Within r2SCAN, a (110)-oriented surface of Cu2Ge3O8 [#12] (thickness t = 9.7 Å) (remark: not the ground state) is found to have a surface energy σ of 1.15 J/m².

Within r2SCAN, Ga_Mg (site 1 of 2) in dimagnesium silicate [#164] (1/12 substitution) is found to have a substitutional energy of 4.79 eV.

Within HSE06, a (11-20) film of PtY2As2 (thickness ≈ 8 Å, indices referred to the ordered cell, Pd substituted for the outermost Pt) is found to have an IP of 3.88 eV.

Within LDA, S_Te (3-fold site) in Fe3Te4 [#148] (1/16 substitution) is found to have a D(E) averaged from about 0.4 eV below to about 0.4 eV above E_F of 0.870 states/eV per atom, a near-E_F spin polarization of 6.37 %, a net spin magnetization integrated over the cell of 20.51 μ_B and a maximum atom-resolved spin moment of 1.901 μ_B.

Within PET-OMat-S+D3(BJ) (machine-learned potential), TiAgCuMgS4 [#82] is found to have a bulk modulus B_0 of 72 GPa.

Within HSE06, Au_Ni in Al6Cu3Ni2Co [#65] (1/4 substitution) (remark: doubtful) is found to have a substitutional energy of 1.08 eV.

Pd3Nb [#194] was studied in PET-OMat-S (machine-learned potential), where its ΔE_f equals -0.40 eV/atom.

Se_As (site 3 of 4) in Al4InPAs4 [#160] (1/16 substitution) was studied in HSE06, where its computed widest DOS gap near the Fermi level E_F equals 1.287 eV and its computed occupied-unoccupied gap equals 0.000 eV.

Within PET-MAD-S 1.6 (machine-learned potential), B4P2AsSb [#8] is found to have a shear modulus (VRH average) of 123.7 GPa, a Young's modulus E in the Hill approximation of 287.9 GPa, a Poisson's ratio (Voigt–Reuss–Hill average) of 0.164, an empirically predicted hardness H_V of 18.67 GPa, a longitudinal acoustic velocity (polycrystalline average) of 8.169 km/s and a transverse wave speed c_T in a polycrystalline solid of 5.179 km/s.

A (110)-oriented surface of Li2BrI [#122] (thickness t = 6.4 Å) was studied in r2SCAN, where its CBM depth below vacuum equals 1.59 eV.

Within r2SCAN, neutral Xe_i in Cu2LaF8 [#97] (vs. pure elements, 33 atoms/cell) (remark: doubtful: the cell isn't fully relaxed) is found to have an E_f of 0.98 eV.

Within PBEsol, ZnAl2SeTe3 [P1] is found to have a shear modulus (VRH average) of 21.53 GPa, a Young's modulus E in the Hill approximation of 53.77 GPa and a Poisson's ratio (Voigt–Reuss–Hill average) of 0.249.